Simulation summary

- clean GaAs(110), surface Ga atom (bonded to 3 As, and to O of the adsorbate; 0.5 Å below the adsorbate-free surface's top heavy atom) beside intact adsorbed acetic acid, coverage 0.74 per nm²: r2SCAN+rVV10 shortest bond length Ga-As 2.44 Å, longest bond length Ga-As 2.45 Å, bond length Ga-O (to the adsorbate) 2.04 Å